Calculated properties

compound & symmetry & theory & energy of formation [eV/atom] \\
\hline
triclinic C15H15O2RuS & P-1 & r2SCAN+rVV10 & -0.14 \\